Calculated properties

- SnWO5 (Amm2), +2% biaxial strain in the (010) plane, other dimensions held: DFT (PBEsol) energy relative to the unstrained cell 15.53 meV/atom, mean in-plane stress, positive in tension 8.449 GPa
- hexagonal BaLiAs (P-6m2), biaxial ε_∥ = -1.2%, (0001) plane: r2SCAN meta-GGA energy relative to the unstrained cell 2.879 meV/atom, mean in-plane stress, positive in tension -1.249 GPa